Simulation summary

Crystal; Theory; Result
gamma-Ca3P2O8; r²SCAN; net magnetization 0.00 μ_B/atom
ferroelectric KH2AsO4; GW (G0W0@r²SCAN); computed bandgap 7.73 eV